DFT results

Calculations on an O atom (bonded to 1 Ga and 2 Zn; 3.46 Å from the defect) at an O vacancy (charge 0; the missing O was bonded to 1 In, 1 Ga and 2 Zn; nearest metals Ga at 1.6 Å, Zn at 1.8 Å, In at 2.2 Å, Zn at 2.6 Å and Ga at 3.5 Å) in InGaZnO4 (amorphous, low density, 5.53 g/cm³) with LAK on r2SCAN geometries (remark: such values missed their lab check; a learned potential made the glass) yield a ¹⁷O quadrupolar coupling constant C_Q of 4.37 MHz.
With DFT (r2SCAN), we obtain for an O atom (bonded to 3 In and 1 Zn; 3.06 Å from the defect) at an O vacancy holding one H (charge -1; as H on metal; the missing O was bonded to 2 In and 2 Ga; nearest metals In at 1.5 Å, Zn at 1.7 Å, In at 2.3 Å, Ga at 2.8 Å and Ga at 3.7 Å) in amorphous In-Ga-Zn-O (In:Ga:Zn = 4:2:3) (remark: such values missed their lab check; a learned potential made the glass; metals trap two of the electrons, and in HSE06 such forms are almost never as stable as charge +1) a ¹⁷O quadrupolar coupling constant C_Q of 2.02 MHz and a quadrupolar asymmetry parameter ηQ of 0.49.
With DFT (r2SCAN), we obtain for an O atom (bonded to 1 In and 2 Zn; 3.66 Å from the defect) at an O vacancy (charge +2; the missing O was bonded to 3 In and 1 Zn; nearest metals In at 2.2 Å, In at 2.6 Å, Zn at 2.7 Å, In at 2.7 Å and In at 3.3 Å) in amorphous In-Ga-Zn oxide (In:Ga:Zn = 2:1:1) (remark: such values missed their lab check; a learned potential made the glass; includes a lasting rearrangement of the glass) a ¹⁷O quadrupolar coupling constant C_Q of 4.24 MHz and a quadrupolar asymmetry parameter ηQ of 0.48.
Calculations on an O atom (of a hydroxyl; neighbours In at 2.19 Å (which has 5 O), In at 2.24 Å (6 O), In at 2.32 Å (3 O); H at 1.008 Å; 1.01 Å from the defect) at interstitial H (charge -1; as a hydroxyl; nearest metals In at 2.4 Å, In at 2.6 Å, In at 2.6 Å, In at 2.9 Å and In at 3.0 Å) in a-InZnO (In:Zn = 5:1) with LAK on r2SCAN geometries (remark: such values missed their lab check; a learned potential made the glass; it may ionize in a larger cell; metals trap two of the electrons, and in HSE06 such forms are almost never as stable as charge +1; includes a lasting rearrangement of the glass) yield a ¹⁷O quadrupolar coupling constant C_Q of 4.74 MHz and a quadrupolar asymmetry parameter ηQ of 0.89.
With LAK on r2SCAN geometries, we obtain for an O atom (bonded to 3 In and 1 Zn at 2.09 to 2.29 Å) in amorphous In-Ga-Zn-O (In:Ga:Zn = 3:1:2) (defect-free, melt-quenched sample 2) (remark: such values missed their lab check; a learned potential made the glass) a ¹⁷O quadrupolar coupling constant C_Q of 3.80 MHz.
Calculations on an O atom (bonded to 3 Ga; 3.39 Å from the defect) at interstitial H (charge -1; as a hydroxyl; nearest metals Zn at 2.2 Å, Ga at 2.5 Å, Ga at 2.7 Å, In at 2.8 Å and Ga at 3.0 Å) in amorphous In-Ga-Zn oxide (In:Ga:Zn = 1:3:2) with DFT (r2SCAN) (remark: such values missed their lab check; a learned potential made the glass; it may ionize in a larger cell; metals trap two of the electrons, and in HSE06 such forms are almost never as stable as charge +1; includes a lasting rearrangement of the glass) yield a ¹⁷O quadrupolar coupling constant C_Q of 5.98 MHz and a quadrupolar asymmetry parameter ηQ of 0.11.
With HSE06 on r2SCAN geometries, we obtain for an O atom (bonded to 2 Ga and 1 Zn; 3.22 Å from the defect) at an O vacancy (charge +2; the missing O was bonded to 3 Ga; nearest metals Ga at 2.5 Å, Ga at 2.6 Å, Ga at 2.8 Å, Zn at 3.5 Å and Ga at 3.6 Å) in amorphous In-Ga-Zn-O (In:Ga:Zn = 1:2:1) (remark: such values missed their lab check; a learned potential made the glass; includes a lasting rearrangement of the glass) a ¹⁷O quadrupolar coupling constant C_Q of 6.10 MHz.
With LAK on r2SCAN geometries, we obtain for an O atom (bonded to 2 In and 1 Zn; to 3 In and 1 Zn without the defect; 3.00 Å from the defect) at an O vacancy holding one H (charge +1; as H on metal; the missing O was bonded to 3 In and 1 Zn; nearest metals Zn at 1.8 Å, In at 2.1 Å, In at 2.3 Å, In at 2.6 Å and In at 3.4 Å) in amorphous In-Zn oxide (In:Zn = 2:1) (remark: such values missed their lab check; a learned potential made the glass; the sign means little, as η is near 1) a ¹⁷O quadrupolar coupling constant C_Q of 1.12 MHz.
With r2SCAN with semicore states, we obtain for an O atom (bonded to 2 In and 1 Ga at 1.85 to 2.14 Å) in a-InGaO (In:Ga = 1:1) (defect-free, melt-quenched sample 3) (remark: such values missed their lab check; a learned potential made the glass) a ¹⁷O quadrupolar coupling constant C_Q of 3.88 MHz.
With DFT (r2SCAN), we obtain for an O atom (bonded to 1 In and 3 Zn at 1.99 to 2.38 Å) in a-InZnO (In:Zn = 1:3) (defect-free, melt-quenched sample 2) (remark: such values missed their lab check; a learned potential made the glass) a ¹⁷O quadrupolar coupling constant C_Q of 1.64 MHz and a quadrupolar asymmetry parameter ηQ of 0.79.